Computed values

crystal & space group & case & functional & remark & result \\
\hline
beta-MoSi2 & P6222 & Ca dopant on a Mo site (Ca_Mo), 1 in 9 & MS-PBEl & - & calculated HOMO-LUMO energy gap ΔEHL 0.000 eV \\
orthorhombic MgGeN2 & Pna21 & Bi substituting for Mg, 12.5% Bi & HISS & - & calculated HOMO-LUMO energy gap ΔEHL 1.520 eV; total spin magnetic moment of the cell 1 Bohr magnetons; maximum local spin moment 0.199 Bohr magnetons \\
LaNiBi & F-43m & neutral Bi monovacancy (V_Bi), 24-atom cell & HSE & - & calculated HOMO-LUMO energy gap ΔEHL 0.000 eV \\
SiSb4Te7 & P-3m1 & - & rVV10 & - & calculated HOMO-LUMO energy gap ΔEHL 0.102 eV \\
Sr2FeTaO6 & Fm-3m & neutral O monovacancy (V_O), 30-atom cell & HSE & not the ground state; doubtful: the run may have ended in a false, metastable or unconverged electronic or spin state & calculated HOMO-LUMO energy gap ΔEHL 0.000 eV; maximum local spin moment 4.123 Bohr magnetons \\
MgCd3Zn2O6 & R3 & Ag dopant on a Cd site (Ag_Cd), 1 in 12 & DFT-LDA & - & calculated HOMO-LUMO energy gap ΔEHL 0.000 eV \\
CaV2O5 & P21/m & - & evGW@r2SCAN & - & calculated HOMO-LUMO energy gap ΔEHL 3.769 eV \\
K2YSbSe4 & P2/m & I substituting for Se (next to 1 Sb and 2 Y), 1 in 16 & HLE17 & - & calculated HOMO-LUMO energy gap ΔEHL 0.000 eV \\